Task: estimate the DFT (r2SCAN) result for Ti2MoPt (P4/mmm, #123).
Answer: N(E_F) including spin-orbit coupling 0.51 per eV per atom

Task: estimate the r²SCAN+rVV10 result for ordered SnSb0.8As0.2 (I4/mmm, #139).
Answer: N(E_F) including spin-orbit coupling 0.35 per eV per atom

Task: estimate the DFT (r2SCAN) result for Sc3FeAu2 (P4/mmm, #123).
Answer: N(E_F) including spin-orbit coupling 0.75 per eV per atom

Q: What does DFT (r2SCAN) give for ScPd3Au4 (Immm, #71)?
A: The N(E_F) including spin-orbit coupling is 0.42 per eV per atom.

Q: What does DFT (r2SCAN) give for Au6Zn2Ga (C2/m, #12)?
A: The N(E_F) including spin-orbit coupling is 0.28 per eV per atom.

Task: estimate the DFT (r2SCAN) result for SrCaMg2Sn2 (P-3m1, #164).
Answer: N(E_F) including spin-orbit coupling 0.13 per eV per atom

Task: estimate the DFT (r2SCAN) result for Sr2Pt4SnGe3 (P-4m2).
Answer: N(E_F) including spin-orbit coupling 0.41 per eV per atom

Task: estimate the r²SCAN+rVV10 result for K4NaPa3S8 (R-3m, #166).
Answer: N(E_F) including spin-orbit coupling 0.67 per eV per atom